DFT results

Crystal; System; Functional; Remark; Result
isolated neutral Ge–Tc diatomic system; state: lowest found, energy reference: free atoms; scalar-relativistic ωB97M-V; not checked against measurements; "two-body interaction energy at 1.3 Å separation 38.89 eV; two-body interaction energy at 1.4 Å separation 23.75 eV; two-body interaction energy at 1.5 Å separation 13.91 eV; two-body interaction energy at 1.6 Å separation 7.455 eV; two-body interaction energy at 1.8 Å separation 0.596 eV; two-body interaction energy at 2 Å separation -1.858 eV"
gaseous PtCl(CO); name: carbonylchloroplatinum; binary-encounter-Bethe (BEB) theory on Hartree-Fock orbitals with an ωB97M-V threshold; "not checked against measurements; Hartree-Fock's electronic state may differ from DFT's"; "peak value of the total electron ionisation cross-section Q_ion 11.3 Å²; electron energy at which the ionization cross section peaks 79 eV"